ZrTiN2 [P4mm], S substituting for N (site 3 of 6), 1 in 24 / v2-sregTM / near-Fermi-level density of states (DOS, window half-width ≈ 0.4 eV) 0.416 states/eV per atom
hexagonal Zr-Nb-Sn-Pb compound Zr3Nb3Sn2Pb [P-62m] / DFT-PBEsol / near-Fermi-level density of states (DOS, window half-width ≈ 0.4 eV) 0.987 states/eV per atom
tetragonal Y-Zn-Ga compound YZn2Ga2 [P4/nmm], neutral Ga vacancy (VGa) (4-fold site), 30 atoms/cell / HSE12 / near-Fermi-level density of states (DOS, window half-width ≈ 0.4 eV) 0.235 states/eV per atom
WMnPd14 [P4/mmm] / DFT-r2SCAN / near-Fermi-level density of states (DOS, window half-width ≈ 0.4 eV) 0.962 states/eV per atom / spin polarization near EF -2.83 % / maximum local spin moment 4.241 μ_B
tetragonal lanthanum ruthenium platinum arsenide (La2RuPt3As4) [P-4m2] / SCAN+rVV10 / near-Fermi-level density of states (DOS, window half-width ≈ 0.4 eV) 0.466 states/eV per atom
B2 PdAl [Pm-3m], Pt substituting for Al, 12.5% Pt / DFT-HSE06 / near-Fermi-level density of states (DOS, window half-width ≈ 0.4 eV) 0.301 states/eV per atom
Hf2Ti3Si4 [P21/c], Sc substituting for Hf, 1 in 8 / DFT-r2SCAN / near-Fermi-level density of states (DOS, window half-width ≈ 0.4 eV) 0.585 states/eV per atom
tetragonal Y-Pt-Ag compound YPtAg2 [I4/mmm], neutral Ag vacancy (VAg), 36 atoms/cell / N12-SX / near-Fermi-level density of states (DOS, window half-width ≈ 0.4 eV) 0.249 states/eV per atom
Mg5Pd6Sn [P2/m], Li substituting for Pd (next to 7 Mg, 6 Pd and 1 Sn), 1 in 12 / r2SCAN+D3(BJ)+SOC / near-Fermi-level density of states (DOS, window half-width ≈ 0.4 eV) 0.352 states/eV per atom
alpha-Cr / DFT-PBEsol / near-Fermi-level density of states (DOS, window half-width ≈ 0.4 eV) 0.768 states/eV per atom
tetragonal HfTi4C2N3 [I4mm], substitutional Zr on the Hf site (ZrHf), 1 out of 5 / DFT-r2SCAN / near-Fermi-level density of states (DOS, window half-width ≈ 0.4 eV) 0.312 states/eV per atom
orthorhombic Pt-Al compound PtAl3 [Cmcm], neutral Al vacancy (VAl) (3-fold site), 32 atoms/cell / DFT-PBEsol / near-Fermi-level density of states (DOS, window half-width ≈ 0.4 eV) 0.325 states/eV per atom